{"compound": "hexagonal BeTiB", "space_group": "No. 194", "method": "r2SCAN", "mass density [g/cm³]": 3.87, "E_hull (compound itself excluded from the hull) [meV/atom]": 86, "E_coh per atom [eV per atom]": 5.49, "DOS at the Fermi level [per eV per atom]": 0.29}